First-principles data

## TlAuTe3 in P2_1/m
r2SCAN+rVV10 results
formation enthalpy: -0.12 eV/atom

## Ti6Ni7Al16 in Fm-3m
DFT-r2SCAN results
bulk modulus B: 144 GPa

## Nb13W3 in Amm2
DFT-r2SCAN results
formation enthalpy: -0.01 eV/atom

## Cu24Sb8Te32Cl in Cm, no spin
r2SCAN+rVV10 results
formation enthalpy: -0.05 eV/atom

## dilithium tungstate-IV in C2/c
DFT-r2SCAN results
bulk modulus B: 79 GPa

## Cu2HgGeTeS3 in Cm, (010) surface plane
RPBE results
DFT (RPBE) adsorption energy for H*: 0.49 eV

## Tl2TiS3 in C2/c
HSE06 with spin-orbit coupling results
calculated band-gap energy: 1.35 eV

## ordered ZnTe0.25Se0.75 in I-42m
r2SCAN+rVV10 results
donor level depth EC − ED (hydrogenic model): 18.9 meV
effective Bohr radius of a hydrogenic donor: 39.2 Å
static relative permittivity εr screening a point charge: 9.7

## pseudowollastonite-type BaGeO3 in C2/c
DFT-HSE06 results
calculated Eg^dir: 5.47 eV

## Zr2PbC in P6_3/mmc, (10-10) surface plane
DFT-PBEsol results
surface energy σ: 1.63 J/m²

## chalcopyrite magnesium germanium diphosphide
HSE06+D3 results
formation enthalpy: -0.37 eV/atom

## MgCd3S4 in P-43m
DFT-r2SCAN results
electron density-of-states effective mass: 0.20 m₀
m*_DOS,h: 3.19 m₀
minimum CB to CB+1 separation ΔE_min around the CBM: 1.86 eV
effective electron mass mn* in the direction of lowest mass: 0.21 m₀
largest principal value of the conduction-band effective mass tensor: 0.21 m₀
energy separation between the CBM and the opposite-spin conduction band edge: 0.00 eV

## strontium molybdenum trioxide (SrMoO3) in Imma
DFT-r2SCAN results
formation enthalpy: -2.64 eV/atom
expt.: SrMoO3 (Pm-3m): formation enthalpy = -295.6 kcal/mol (298 K)

## barium bromate (Ba(BrO3)2) in Fdd2
DFT-HSE06 results
formation enthalpy: -0.64 eV/atom
expt.: Ba(BrO3)2 (phase not stated): formation enthalpy = -171.65 kcal/mol (298 K)

## ordered HgSe0.2S0.8 in R3m
r2SCAN+rVV10 results
formation enthalpy: -0.20 eV/atom

## Y3PtAg2 in P-3m1, (10-12) surface plane
DFT-r2SCAN results
work function φ: 3.34 eV

## Li2TcF6 in P-31m
r2SCAN+rVV10 results
maximum on-site magnetic moment: 1.74 Bohr magnetons
μ0M: 0.00 T
min(E_non-FM) − EFM: -2 meV per magnetic atom

## chalcopyrite silver aluminum ditelluride
r2SCAN+rVV10 results
formation enthalpy: -0.40 eV/atom

## Zn2GeSiP4 in I-4, (100) surface plane
r2SCAN+rVV10 results
surface energy σ: 1.20 J/m²

## TiNbSbO6 in Cc, (100) surface plane
DFT-r2SCAN results
remark: may be polar
surface energy σ: 1.45 J/m²

## LaPdP in P6_3/mmc
DFT-r2SCAN results
modulus of rigidity (G): 48 GPa
modulus of elasticity: 124 GPa

## praseodymium dodecaboride (PrB12) in Fm-3m, (100) surface plane
DFT-r2SCAN results
surface energy σ: 2.71 J/m²

## Hf5Ge3 in P63/mcm
DFT-r2SCAN results
formation enthalpy: -0.75 eV/atom

## ZrBi2 in Pnnm, (100) surface
DFT-r2SCAN results
work function φ: 4.24 eV